Simulation summary

Rb2Pb2AsBi (P3m1) was studied in GGA-PBEsol, where its incompressibility equals 20 GPa.

cubic PdLuLiGe (F-43m, #216) was studied in GGA-PBEsol, where its incompressibility equals 103 GPa.